DFT results

| Compound | Space group | Functional | Formation energy [eV/atom] |
|---|---|---|---|
| orthorhombic BaNiF₄ | Cmc2₁, orthorhombic | BLYP | -2.95 |
| monoclinic LuCd₄O(BO₃)₃ | Cm, monoclinic | HSEsol | -2.15 |